* Zr2SSeTe2 [Pm, no. 6], 2D sheet, N = 4 layers: r2SCAN+D3(BJ) work function 4.97 eV
* ordered Mg0.2Zn0.8Zr(101) slab [P4/mmm, no. 123], 6.5 Å thick film: HSE06 work function 3.85 eV
* La2Pd2Ge, thin (100)-oriented layer, thickness: approx. 11 Å, indexing: ordered cell, substitution: Y for outermost La: SOGGA work function 3.27 eV
* WRu3(100) slab [I4/mmm, no. 139], 3.8 Å thick film: r2SCAN+SOC work function 4.60 eV
* Nb2Se3, sheet: OFR2 (remark: doubtful) work function 5.17 eV
* Pt2Au(110) slab [I4/mmm, no. 139], 4.0 Å thick film: PBEsol work function 5.75 eV
* Zr6MoRh [I4/mmm], (100) surface, 9.3 Å film: r2SCAN+D3(BJ)-ATM work function 3.96 eV
* Hf2S(11-20) slab [P-3m1, no. 164], 6.8 Å thick film: r2SCAN+SOC work function 3.37 eV